crystal & symmetry & case & method & lowest optical phonon at the zone centre (negative if imaginary) [cm⁻¹] \\
\hline
Ca3Ag2 & P4/mbm & - & SevenNet-l3i5 (machine-learned potential) & 57.84 \\
germanium(II) selenide & - & sheet & LDA & 76.40 \\